Calculated properties

Compound; Symmetry; Method; Result
LiLaPH; P4/nmm, #129; r2SCAN shifted to the HSE06 gap; "n(E ⊥ c) at 589 nm 3.86; refractive index nc at 589 nm 4.66"
ZnHf6N3; P21/m, #11; DFT-r2SCAN; "Zn 3d orbital occupancy per atom 9.9; occupied Zn 3d band center relative to the Fermi level -7.42 eV; Hf 5d orbital occupancy per atom 2.8; occupied Hf 5d band center relative to the Fermi level -2.64 eV; N 2p orbital occupancy per atom 4.1; occupied N 2p band center relative to the Fermi level -5.43 eV"
C29H29NO8S2; P1, #1; r2SCAN+rVV10; "single-crystal elastic constant C44 4.9 GPa; single-crystal elastic constant C55 3.9 GPa; single-crystal elastic constant C66 1.7 GPa; single-crystal elastic constant C14 0.3 GPa; single-crystal elastic constant C15 0.3 GPa; single-crystal elastic constant C16 0.9 GPa"
AgCdAlF6; P-31c; r2SCAN with spin–orbit coupling; "magnitude of the valence-band spin splitting 0.00 meV; valence-band linear Rashba/Dresselhaus spin-splitting coefficient 0.00 eV Å; spin-orbit-induced spin splitting in the conduction band 0.00 meV; spin-splitting parameter α of the conduction band 0.00 eV Å"
Sr8CoFe7O24; Pm-3m, #221; r2SCAN+U; "Co NQCC (absolute value) 196 MHz; highest-frequency Co NQR line 42.1 MHz"
KV3O8; P21/m, #11; DFT-r2SCAN; "average Bader volume per K atom 20.9 Å³; average Bader volume per V atom 6.7 Å³; average Bader volume per O atom 14.8 Å³"
Ba2Cu4USe6; P21/c, #14; DFT-r2SCAN; "effective valence band density of states (300 K) 7e+19 cm^-3; separation of the two highest valence bands in the VBM spin channel 0.01 eV; energy separation between the spin-up and spin-down valence-band maxima 0.34 eV"
Ta2FeB2; P4/mbm, #127; DFT-r2SCAN; bulk resistivity times mean free path along the axis where the product is largest 19.3 ×10⁻¹⁶ Ω m²